Relaxed structures from a DFT study of these cases:
- an N vacancy with added H near the interface of Al2SiO5 on GaN(0001)
- an N vacancy near the interface of Al2SiO5 on GaN(0001)

They can include metastable forms and reference structures, such as a clean host or a free molecule. Learned potentials proposed many of the starting structures, and made any amorphous part.

A periodic cell (Al30Ga75H5N74O76Si15, charge +4), relaxed in HSE06:
275
Lattice="11.4785 0 0 -0.4415 11.47 0 0.5053 -0.5656 23.5528" pbc="T T T"
N 4.928 6.304 0.01
N 3.571 0.948 0.06
N 0.453 1.687 0.109
N 2.672 3.989 0.11
N 8.042 5.562 0.095
N 10.254 7.855 0.086
N 7.208 8.613 0.096
N 0.966 10.153 0.072
N 9.358 10.883 0.117
Ga 5.367 1.514 0.511
Ga 8.445 0.722 0.562
Ga 7.548 3.757 0.596
Ga 4.48 4.534 0.601
Ga 1.389 5.331 0.63
Ga 9.841 6.024 0.633
Ga 3.585 7.557 0.552
Ga 5.815 9.836 0.597
Ga 2.786 10.579 0.618
Ga 2.23 2.217 0.717
Ga 10.685 3.028 0.7
Ga 6.663 6.835 0.658
Ga 0.559 8.345 0.673
Ga -0.354 11.395 0.749
Ga 8.916 9.091 0.755
N 8.449 0.699 2.532
N 5.381 1.464 2.504
N 2.276 2.211 2.649
N 10.672 2.998 2.637
N 7.575 3.756 2.555
N 4.493 4.514 2.577
N 1.402 5.314 2.594
N 9.799 6.053 2.594
N 6.697 6.823 2.614
N 3.591 7.58 2.558
N 0.535 8.348 2.615
N 5.821 9.896 2.562
N 2.736 10.637 2.589
N 8.922 9.113 2.673
N -0.369 11.395 2.671
Ga 6.692 0.198 3.193
Ga 3.628 0.942 3.21
Ga 8.891 2.483 3.198
Ga 5.811 3.245 3.183
Ga 2.727 4.021 3.197
Ga 11.123 4.789 3.229
Ga 8.022 5.545 3.203
Ga 4.92 6.309 3.186
Ga 1.86 7.08 3.242
Ga 10.25 7.829 3.247
Ga 7.131 8.608 3.223
Ga 4.056 9.354 3.192
Ga 0.98 10.128 3.247
Ga 0.51 1.715 3.266
Ga 9.331 10.907 3.252
N 6.701 0.189 5.175
N 3.617 0.947 5.202
N 0.518 1.709 5.226
N 8.905 2.476 5.165
N 5.818 3.244 5.158
N 2.726 4.011 5.175
N 11.125 4.774 5.182
N 8.024 5.543 5.17
N 4.929 6.315 5.162
N 1.852 7.081 5.204
N 10.242 7.842 5.207
N 7.13 8.612 5.188
N 4.055 9.369 5.177
N 0.968 10.134 5.211
N 9.343 10.904 5.207
Ga 11.553 -0.079 5.828
Ga 8.465 0.704 5.807
Ga 5.389 1.469 5.778
Ga 2.286 2.235 5.788
Ga 10.668 2.995 5.79
Ga 7.587 3.756 5.771
Ga 4.495 4.534 5.761
Ga 1.408 5.292 5.789
Ga 9.797 6.046 5.779
Ga 6.693 6.822 5.781
Ga 3.623 7.588 5.805
Ga 0.53 8.352 5.824
Ga 8.896 9.112 5.801
Ga 5.809 9.874 5.812
Ga 2.733 10.622 5.808
N 7.596 3.748 7.745
N 4.498 4.54 7.734
N 9.813 6.034 7.733
N 11.546 -0.088 7.816
N 8.473 0.7 7.783
N 5.383 1.468 7.779
N 2.283 2.227 7.814
N 10.681 2.986 7.763
N 1.415 5.292 7.754
N 6.698 6.826 7.759
N 3.627 7.601 7.781
N 0.537 8.367 7.797
N 8.891 9.109 7.772
N 5.8 9.873 7.811
N 2.721 10.629 7.829
Ga 3.619 0.946 8.258
Ga 5.821 3.281 8.324
Ga 2.745 4.044 8.347
Ga 8.039 5.551 8.315
Ga 10.229 7.824 8.331
Ga 6.716 0.185 8.362
Ga 0.491 1.7 8.374
Ga 8.925 2.486 8.376
Ga 11.136 4.768 8.358
Ga 4.938 6.316 8.384
Ga 1.865 7.073 8.37
Ga 7.14 8.594 8.408
Ga 9.328 10.873 8.415
Ga 4.042 9.357 8.456
Ga 0.952 10.136 8.452
N 6.702 0.197 10.348
N 5.81 3.281 10.295
N 2.761 4.03 10.338
N 11.172 4.744 10.339
N 8.056 5.558 10.257
N 1.879 7.071 10.316
N 10.234 7.799 10.258
O 3.633 0.96 10.37
N 0.501 1.675 10.381
N 8.95 2.489 10.371
N 4.934 6.308 10.364
N 7.123 8.599 10.426
N 9.289 10.862 10.41
N 4.021 9.387 10.499
N 0.94 10.164 10.519
Ga 2.233 2.287 10.805
Ga 7.609 3.807 10.848
Ga 5.462 1.512 10.863
Ga 1.432 5.32 10.945
Ga 9.822 6.032 10.865
Ga 6.714 6.775 10.937
Ga 0.499 8.286 10.888
Ga 5.823 9.889 10.947
Ga 11.445 -0.083 11.048
Ga 8.466 0.723 10.977
Ga 10.701 3.002 10.999
Ga 4.515 4.552 10.96
Ga 8.937 9.024 11.033
Ga 3.603 7.534 11.088
Ga 2.691 10.603 11.164
H 9.229 8.799 12.546
O 0.393 7.798 12.641
O 2.316 2.097 12.673
O 7.557 3.797 12.698
O 9.795 5.566 12.699
O 6.826 6.367 12.723
O 5.462 1.728 12.751
O 11.047 0.363 12.924
O 8.303 1.011 12.883
O 4.25 4.14 12.889
O 1.314 5.3 12.867
O 3.531 7.174 12.877
O 5.67 10.329 12.89
O 11.204 3.071 12.975
O 2.944 11.087 12.972
H 4.742 10.613 13.067
Al 3.926 2.361 13.344
Al 0.716 1.651 13.442
Al 7.127 2.251 13.407
Al 11.201 4.795 13.463
Al 8.2 5.374 13.529
Al 2.309 6.443 13.813
Al 9.493 0.206 13.971
O 0.89 9.887 14.019
Si 0.387 8.385 14.103
O 8.103 10.033 14.059
Al 6.346 6.947 14.345
Si 6.45 10.003 14.364
Si 2.094 10.881 14.368
Si 4.394 4.574 14.473
O 8.085 6.969 14.676
O 5.934 8.553 14.741
O 1.663 0.836 14.778
O 8.722 4.452 14.925
O 5.645 5.428 14.891
O 4.035 3.003 15.011
O 1.373 7.401 14.982
O 10.557 8.096 14.988
Al 8.844 8.497 14.986
O 6.997 2.434 15.063
O 3.105 5.382 15.091
O 11.208 5.211 15.208
O 6.504 -0.341 15.391
O 9.87 0.89 15.499
O 3.092 10.482 15.531
Si 9.8 4.754 16.011
Al 11.541 6.787 16.33
O 8.737 9.389 16.419
Al 1.216 0.898 16.638
Si 6.626 2.55 16.571
O 1.617 2.792 16.65
O 0.462 10.631 16.673
Al 3.542 2.392 16.812
O 10.162 3.356 16.792
O 5.27 1.677 16.885
Al 3.075 5.399 16.928
O 9.768 6.126 16.937
Al 6.312 -0.002 17.067
Al 9.538 1.371 17.148
O 6.633 3.962 17.267
O 1.481 5.995 17.271
Al 3.035 10.659 17.277
O 2.837 0.837 17.381
O 7.614 1.415 17.432
O 3.908 3.97 17.621
O 3.867 6.825 17.633
O 0.228 8.037 17.624
Al 0.252 3.181 17.664
O 6.73 6.849 17.809
O 11.349 1.382 17.913
Si 0.544 9.602 17.893
Si 8.379 9.682 17.924
O 6.794 10.108 17.974
O 2.201 9.302 18.086
O 4.549 10.853 18.095
O 9.473 -0.254 18.296
Al 8.467 6.673 18.261
Al 2.05 7.431 18.332
Si 5.296 6.968 18.544
Al 5.516 4.105 18.614
O 8.731 8.363 18.767
O 9.17 2.5 19.098
O 11.364 4.083 19.075
O 8.855 5.226 19.218
O 11.384 10.259 19.185
Al 10.86 0.189 19.306
O 4.997 8.347 19.324
Al 5.549 10.019 19.294
Al 7.555 1.782 19.482
O 5.253 5.609 19.485
O 6.163 2.818 19.61
Si 9.801 4 19.55
O 2.031 6.987 19.958
O 7.121 0.153 20.083
O 10.683 0.938 20.945
O 5.333 10.051 21.116
O 10.149 3.722 21.174
O 1.717 -0.354 21.349
O 7.758 2.179 21.294
O 1.423 2.588 21.338
O 2.297 4.758 21.295
O 9.348 7.264 21.342
O 7.997 9.802 21.341
O 4.607 2.689 21.419
Si 2.341 6.4 21.439
O 6.308 7.506 21.387
O 2.869 9.033 21.382
Si 6.231 3.006 21.546
O 6.632 4.552 21.465
O 0.294 6.058 21.472
O 3.986 6.712 21.489
O 0.179 8.672 21.483
Si 6.752 10.785 21.541
Al 0.461 4.245 21.591
Al 5.589 5.917 21.586
Al 4.556 8.463 21.559
Al 9.481 2.136 21.696
Al 0.843 1.022 21.814
Al 3.041 3.254 21.816
Al 7.895 8.102 21.765
Si 1.475 9.606 21.85
Si 10.84 7.328 21.882
H 4.017 0.379 22.594
H 8.495 5.018 22.629
H 9.869 10.239 22.652
N 7.18 -0.323 23.285
N 6.31 2.713 23.415
N 2.278 6.546 23.371
N 9.451 1.941 23.53
N 11.652 4.185 23.519
N 4.596 8.762 23.521

A periodic cell (Al30Ga75H5N74O76Si15, charge +4), relaxed in HSE06:
275
Lattice="11.4785 0 0 -0.4415 11.47 0 0.5053 -0.5656 23.5528" pbc="T T T"
N 4.927 6.304 0.012
N 3.57 0.948 0.062
N 0.453 1.686 0.111
N 2.671 3.989 0.11
N 8.04 5.562 0.097
N 10.257 7.855 0.088
N 7.207 8.612 0.094
N 0.966 10.153 0.072
N 9.357 10.882 0.119
Ga 5.366 1.513 0.512
Ga 8.443 0.72 0.564
Ga 7.547 3.757 0.596
Ga 4.479 4.534 0.603
Ga 1.388 5.332 0.63
Ga 9.84 6.024 0.634
Ga 3.583 7.555 0.556
Ga 5.814 9.834 0.598
Ga 2.785 10.579 0.62
Ga 2.23 2.218 0.72
Ga 10.685 3.028 0.7
Ga 6.662 6.835 0.66
Ga 0.561 8.344 0.675
Ga 8.914 9.089 0.755
Ga -0.354 11.394 0.751
N 8.447 0.702 2.534
N 5.38 1.467 2.505
N 10.671 3.002 2.636
N 7.573 3.761 2.556
N 4.491 4.519 2.578
N 1.4 5.32 2.594
N 9.798 6.057 2.595
N 6.695 6.828 2.615
N 3.589 7.585 2.56
N 0.536 8.354 2.617
N 5.819 9.9 2.563
N 2.735 10.642 2.591
N 2.275 2.215 2.651
N 8.92 9.117 2.674
N -0.369 11.398 2.672
Ga 6.689 0.202 3.196
Ga 3.626 0.947 3.213
Ga 8.889 2.487 3.197
Ga 5.81 3.249 3.183
Ga 2.724 4.027 3.199
Ga 11.122 4.793 3.229
Ga 8.02 5.55 3.203
Ga 4.918 6.314 3.188
Ga 1.859 7.085 3.247
Ga 10.25 7.834 3.248
Ga 7.129 8.612 3.224
Ga 4.054 9.359 3.195
Ga 0.508 1.719 3.268
Ga 0.98 10.133 3.251
Ga 9.33 10.911 3.252
N 6.699 0.197 5.178
N 3.615 0.956 5.206
N 0.516 1.717 5.227
N 8.903 2.484 5.163
N 5.815 3.252 5.158
N 2.722 4.021 5.176
N 11.123 4.783 5.181
N 8.022 5.552 5.17
N 4.925 6.325 5.164
N 1.851 7.092 5.209
N 10.242 7.852 5.208
N 7.127 8.62 5.19
N 4.052 9.378 5.181
N 0.969 10.144 5.215
N 9.343 10.911 5.207
Ga 11.552 -0.07 5.832
Ga 8.465 0.712 5.804
Ga 5.387 1.478 5.779
Ga 2.282 2.245 5.789
Ga 10.665 3.005 5.789
Ga 7.586 3.765 5.768
Ga 4.492 4.544 5.761
Ga 1.405 5.303 5.791
Ga 9.796 6.056 5.777
Ga 6.689 6.829 5.782
Ga 3.622 7.599 5.814
Ga 0.529 8.365 5.829
Ga 8.893 9.12 5.801
Ga 5.805 9.881 5.816
Ga 2.732 10.633 5.814
N 7.595 3.76 7.74
N 4.493 4.553 7.731
N 9.812 6.049 7.729
N 11.548 -0.076 7.821
N 8.475 0.71 7.778
N 5.38 1.482 7.785
N 2.276 2.242 7.814
N 10.676 3 7.76
N 1.41 5.309 7.754
N 6.692 6.834 7.758
N 3.627 7.618 7.794
N 0.538 8.388 7.804
N 8.886 9.121 7.771
N 5.793 9.882 7.816
N 2.723 10.648 7.842
Ga 3.613 0.969 8.259
Ga 5.819 3.3 8.319
Ga 2.74 4.06 8.348
Ga 8.039 5.563 8.309
Ga 10.228 7.839 8.328
Ga 6.718 0.194 8.354
Ga 0.484 1.715 8.377
Ga 8.921 2.496 8.372
Ga 11.131 4.782 8.357
Ga 4.933 6.323 8.394
Ga 1.862 7.089 8.375
Ga 7.136 8.602 8.406
Ga 9.329 10.883 8.415
Ga 4.037 9.374 8.475
Ga 0.957 10.156 8.467
N 8.058 5.571 10.249
N 6.708 0.207 10.335
N 5.812 3.305 10.288
N 2.749 4.057 10.327
N 11.161 4.761 10.337
N 1.876 7.094 10.32
N 10.236 7.822 10.251
O 3.632 1.005 10.402
N 0.482 1.693 10.377
N 8.939 2.497 10.365
N 4.926 6.307 10.372
N 7.115 8.604 10.419
N 9.294 10.87 10.408
N 4.012 9.417 10.549
N 0.964 10.198 10.553
Ga 5.481 1.54 10.825
Ga 2.196 2.336 10.828
Ga 7.609 3.824 10.84
Ga 1.421 5.341 10.939
Ga 9.82 6.057 10.863
Ga 6.709 6.777 10.93
Ga 0.501 8.314 10.89
Ga 8.473 0.728 10.976
Ga 10.683 3.02 10.998
Ga 4.501 4.544 10.991
Ga 8.93 9.034 11.027
Ga 5.829 9.899 10.951
Ga 11.446 -0.065 11.058
Ga 3.6 7.54 11.1
Ga 2.713 10.679 11.213
H 9.188 8.803 12.541
O 0.336 7.8 12.626
O 5.527 1.601 12.746
O 2.213 2.184 12.685
O 7.567 3.791 12.69
O 9.781 5.588 12.695
O 6.832 6.344 12.708
O 4.265 3.962 12.846
H 5.884 -0.122 12.921
O 11.045 0.349 12.94
O 8.326 0.999 12.892
O 1.29 5.295 12.854
O 3.539 7.105 12.873
O 5.803 10.433 12.867
O 3.351 -0.045 13.038
O 11.129 3.079 12.979
Al 3.873 2.047 13.339
Al 7.165 2.253 13.408
Al 0.663 1.677 13.459
Al 11.178 4.803 13.454
Al 8.198 5.369 13.528
Al 2.33 6.372 13.82
O 1.022 9.854 13.941
Al 9.5 0.178 13.99
Si 0.425 8.379 14.085
O 8.138 10 14.117
Al 6.308 6.893 14.322
Si 4.379 4.419 14.413
Si 6.468 9.975 14.352
Si 2.087 10.951 14.402
O 5.893 8.526 14.612
O 8.054 6.951 14.69
O 1.596 0.851 14.813
O 5.607 5.337 14.817
O 8.73 4.437 14.918
O 4.013 2.852 14.973
O 1.396 7.372 14.957
O 10.593 8.119 14.986
Al 8.861 8.46 15.007
O 6.998 2.403 15.063
O 3.099 5.258 15.054
O 11.203 5.213 15.2
O 6.078 11.079 15.403
O 9.871 0.875 15.516
O 3.103 10.535 15.539
Si 9.801 4.747 16.01
Al 0.075 6.773 16.313
O 8.759 9.313 16.464
Si 6.635 2.525 16.573
Al 1.202 0.891 16.667
O 1.619 2.782 16.677
O 0.468 10.612 16.659
Al 3.546 2.357 16.804
O 10.17 3.355 16.797
O 5.283 1.648 16.895
Al 3.088 5.359 16.888
O 9.765 6.123 16.931
Al 6.322 -0.025 17.072
Al 9.539 1.351 17.166
O 1.497 5.972 17.244
O 6.649 3.939 17.263
Al 3.041 10.654 17.288
O 2.827 0.822 17.409
O 7.623 1.393 17.435
O 3.928 3.941 17.591
O 3.875 6.794 17.597
O 0.241 8.013 17.613
Al 0.253 3.177 17.677
O 6.731 6.831 17.788
O 11.343 1.37 17.929
Si 0.554 9.579 17.88
Si 8.383 9.651 17.954
O 6.801 10.087 17.983
O 2.212 9.28 18.067
O 4.555 10.835 18.101
O 9.479 -0.282 18.311
Al 8.464 6.66 18.259
Al 2.068 7.402 18.311
Si 5.296 6.945 18.523
Al 5.52 4.087 18.601
O 8.713 8.338 18.817
O 9.169 2.489 19.099
O 11.364 4.079 19.088
O 8.852 5.214 19.215
O 11.4 10.241 19.172
Al 10.867 0.163 19.318
O 4.992 8.322 19.302
Al 5.549 9.99 19.293
Al 7.554 1.773 19.488
O 5.251 5.591 19.467
O 6.162 2.808 19.61
Si 9.797 3.99 19.554
O 2.039 6.973 19.94
O 7.124 0.146 20.089
O 10.683 0.927 20.95
O 5.337 10.032 21.109
O 10.145 3.716 21.178
O 1.714 -0.358 21.345
O 7.757 2.177 21.297
O 1.422 2.584 21.338
O 2.296 4.752 21.293
O 8 9.796 21.344
O 4.605 2.681 21.421
Si 2.337 6.396 21.429
O 9.35 7.249 21.352
O 6.306 7.5 21.385
O 2.866 9.024 21.38
Si 6.228 3.002 21.546
O 6.626 4.548 21.462
O 0.304 6.06 21.471
O 3.984 6.704 21.485
O 0.176 8.671 21.482
Si 6.752 10.775 21.541
Al 0.46 4.241 21.588
Al 5.586 5.912 21.59
Al 4.552 8.454 21.568
Al 9.48 2.129 21.699
Al 0.844 1.019 21.817
Al 3.041 3.25 21.816
Al 7.896 8.093 21.761
Si 1.474 9.602 21.85
Si 10.842 7.324 21.886
H 4.016 0.382 22.596
H 8.496 5.019 22.63
H 9.868 10.239 22.655
N 7.177 -0.326 23.284
N 6.309 2.712 23.416
N 2.279 6.545 23.37
N 9.449 1.939 23.532
N 11.651 4.186 23.518
N 4.594 8.76 23.523

A periodic cell (Al30Ga75H5N74O76Si15, charge +3, net moment 1 μB), relaxed in HSE06:
275
Lattice="11.4785 0 0 -0.4415 11.47 0 0.5053 -0.5656 23.5528" pbc="T T T"
N 3.582 0.922 0.049
N 0.462 1.659 0.066
N 2.693 3.955 0.097
N 8.065 5.546 0.097
N 10.268 7.84 0.069
N 7.228 8.605 0.083
N 0.984 10.132 0.053
N 9.371 10.865 0.1
Ga 8.45 0.707 0.53
Ga 5.38 1.493 0.499
Ga 7.563 3.734 0.578
Ga 4.506 4.509 0.58
Ga 1.408 5.286 0.628
Ga 9.867 6.001 0.618
Ga 6.69 6.82 0.65
Ga 3.631 7.531 0.556
Ga 5.84 9.834 0.586
Ga 2.802 10.556 0.611
Ga 2.237 2.187 0.7
Ga 10.69 2.997 0.671
Ga 0.57 8.326 0.658
Ga 8.935 9.074 0.745
Ga -0.341 11.376 0.727
N 8.464 0.679 2.511
N 5.394 1.441 2.493
N 7.593 3.734 2.543
N 2.289 2.186 2.633
N 10.687 2.972 2.617
N 4.51 4.49 2.562
N 1.423 5.287 2.588
N 9.822 6.031 2.584
N 6.72 6.804 2.608
N 3.615 7.554 2.555
N 0.556 8.325 2.599
N 5.843 9.877 2.555
N 2.753 10.613 2.58
N 8.943 9.092 2.664
N -0.351 11.373 2.651
Ga 6.708 0.183 3.185
Ga 3.643 0.921 3.202
Ga 8.906 2.461 3.187
Ga 5.828 3.222 3.173
Ga 2.749 3.994 3.192
Ga 11.14 4.763 3.219
Ga 8.045 5.52 3.194
Ga 4.944 6.278 3.18
Ga 1.879 7.054 3.232
Ga 10.271 7.806 3.238
Ga 7.152 8.587 3.218
Ga 4.077 9.332 3.185
Ga 0.996 10.107 3.237
Ga 9.346 10.89 3.237
Ga 0.525 1.692 3.256
N 5.833 3.22 5.147
N 6.716 0.177 5.163
N 3.634 0.925 5.189
N 0.536 1.687 5.215
N 8.92 2.456 5.157
N 2.748 3.984 5.171
N 11.145 4.755 5.175
N 8.048 5.517 5.163
N 4.95 6.277 5.154
N 1.872 7.055 5.191
N 10.266 7.82 5.197
N 7.154 8.588 5.184
N 4.076 9.342 5.167
N 0.985 10.113 5.2
N 9.36 10.885 5.193
Ga 11.568 -0.099 5.825
Ga 8.48 0.682 5.803
Ga 5.4 1.451 5.784
Ga 2.304 2.209 5.793
Ga 10.685 2.974 5.78
Ga 7.595 3.733 5.772
Ga 4.516 4.499 5.778
Ga 1.433 5.265 5.788
Ga 9.817 6.028 5.78
Ga 6.711 6.791 5.773
Ga 3.647 7.554 5.791
Ga 0.555 8.329 5.818
Ga 8.924 9.092 5.796
Ga 5.833 9.861 5.798
Ga 2.753 10.602 5.8
N 10.697 2.973 7.745
N 7.594 3.727 7.745
N 9.833 6.028 7.739
N 6.712 6.788 7.744
N 11.558 -0.107 7.813
N 8.486 0.68 7.774
N 5.383 1.456 7.78
N 2.298 2.199 7.808
N 4.518 4.493 7.757
N 1.444 5.264 7.754
N 3.656 7.551 7.756
N 0.573 8.346 7.789
N 8.93 9.088 7.767
N 5.832 9.868 7.782
N 2.747 10.602 7.809
Ga 3.627 0.916 8.294
Ga 11.158 4.754 8.346
Ga 8.057 5.522 8.322
Ga 10.275 7.817 8.348
Ga 6.719 0.191 8.371
Ga 0.505 1.686 8.374
Ga 8.936 2.474 8.357
Ga 5.836 3.24 8.394
Ga 2.763 4.004 8.377
Ga 4.957 6.269 8.399
Ga 1.897 7.049 8.371
Ga 7.163 8.566 8.357
Ga 4.078 9.311 8.406
Ga 0.977 10.123 8.444
Ga 9.338 10.858 8.43
N 6.696 0.226 10.347
N 8.96 2.494 10.315
N 11.189 4.75 10.32
N 8.087 5.532 10.264
N 1.918 7.047 10.316
N 10.316 7.815 10.297
N 7.151 8.556 10.329
O 3.574 0.884 10.377
N 0.491 1.676 10.364
N 5.835 3.241 10.398
N 2.769 3.983 10.373
N 4.957 6.235 10.381
N 4.09 9.3 10.391
N 9.291 10.853 10.437
N 0.976 10.166 10.501
Ga 9.851 6.041 10.839
Ga 5.882 9.868 10.844
Ga 2.223 2.24 10.878
Ga 7.641 3.772 10.916
Ga 1.453 5.3 10.941
Ga 6.734 6.756 10.905
Ga 0.584 8.292 10.927
Ga 11.47 -0.076 11.042
Ga 8.455 0.764 10.983
Ga 10.69 3.013 10.954
Ga 8.928 9.001 11.008
Ga 5.425 1.483 11.074
Ga 4.513 4.491 11.059
Ga 3.655 7.489 11.103
Ga 2.772 10.487 11.09
H 8.979 8.555 12.488
O 2.106 2.147 12.738
O 7.868 3.879 12.734
O 9.899 5.786 12.72
O 6.885 6.411 12.707
O 0.989 8.168 12.736
O 5.773 10.281 12.71
O 8.454 1.206 12.831
H 4.699 10.312 12.829
O 11.086 0.347 12.92
O 11.015 3.172 12.919
O 1.268 5.425 12.857
O 3.604 7.081 12.892
O 3.393 10.348 12.888
O 4.212 4.053 12.983
Al 0.521 1.78 13.523
Al 11.207 4.868 13.462
Al 8.299 5.511 13.466
Al 3.612 2.389 13.671
Al 9.51 0.209 13.839
Al 2.184 6.676 13.788
O 8.114 10.15 13.88
Al 8.234 2.633 13.993
Si 0.556 8.833 14.144
Si 6.483 10.086 14.193
Al 6.403 6.997 14.327
O 1.352 10.227 14.345
O 10.495 8.982 14.396
Si 2.875 10.79 14.387
O 3.563 0.881 14.454
Si 4.289 4.758 14.513
O 8.203 6.995 14.646
O 6.063 8.625 14.66
O 8.848 4.328 14.827
Al 8.854 8.647 14.777
O 5.584 5.574 14.867
O 6.825 2.498 14.953
O 2.977 5.564 15.111
O 1.145 7.567 15.056
O 6.468 -0.271 15.2
O 9.38 1.337 15.196
O 0.736 1.627 15.181
O 3.952 3.275 15.213
O 11.215 5.272 15.236
O 3.535 10.314 15.832
Si 9.826 4.767 16.02
O 8.573 9.466 16.243
Al 0.124 6.79 16.431
Si 6.572 2.489 16.513
Al 1.09 0.838 16.613
Al 5.623 -0.298 16.712
O 5.233 1.563 16.842
O 10.165 3.401 16.839
O 0.788 10.585 16.837
Al 3.577 2.482 16.886
O 9.681 6.122 16.899
Al 9.443 1.54 16.991
O 1.806 3.518 16.984
Al 2.806 5.107 17.017
O 6.552 3.932 17.182
O 2.702 0.99 17.297
O 11.131 8.201 17.325
O 7.694 1.639 17.42
O 1.461 6.216 17.432
Al 2.658 10.636 17.409
Al 0.275 3.257 17.739
O 3.88 6.634 17.711
O 6.711 6.797 17.713
Si 8.14 9.781 17.724
O 6.525 10.189 17.744
O 11.314 1.421 17.83
O 4 3.949 17.828
Si 0.367 9.452 17.948
O 9.363 -0.184 18.097
Al 8.428 6.742 18.216
O 1.992 9.072 18.205
O 4.207 10.824 18.221
Si 5.33 6.926 18.524
Al 2.413 7.353 18.5
Al 5.59 4.127 18.622
O 8.496 8.495 18.634
O 11.188 10.249 19.145
Al 10.698 0.208 19.222
O 9.173 2.541 19.223
O 11.323 4.114 19.164
O 8.845 5.306 19.225
O 4.981 8.337 19.237
Al 5.45 10.081 19.231
Al 7.543 1.746 19.36
O 6.21 2.835 19.624
Si 9.751 4.06 19.622
O 5.408 5.63 19.556
O 7.104 0.092 19.968
O 2.048 6.956 20.085
O 10.656 0.923 20.888
O 5.342 10.038 21.083
O 10.089 3.749 21.242
O 1.706 -0.392 21.298
O 7.71 2.029 21.291
O 1.416 2.563 21.306
O 2.311 4.729 21.331
O 9.363 7.329 21.294
O 8.028 9.844 21.335
O 4.621 2.653 21.407
O 6.337 7.525 21.372
O 2.922 9.048 21.381
Si 6.253 2.957 21.511
O 6.698 4.501 21.498
Al 5.671 5.895 21.536
O 0.216 5.996 21.466
Si 2.433 6.352 21.523
O 4.054 6.691 21.513
O 0.227 8.629 21.457
Si 6.754 10.798 21.484
Al 9.443 2.116 21.635
Al 0.443 4.225 21.575
Al 4.6 8.457 21.583
Al 0.825 0.987 21.758
Al 3.049 3.208 21.801
Al 7.914 8.143 21.752
Si 1.504 9.581 21.83
Si 10.849 7.306 21.859
H 4.034 0.35 22.583
H 8.517 4.989 22.631
H 9.877 10.218 22.636
N 7.179 -0.342 23.257
N 6.324 2.686 23.41
N 2.307 6.518 23.381
N 9.458 1.919 23.489
N 11.675 4.157 23.518
N 5.47 5.717 23.549
N 4.62 8.742 23.528
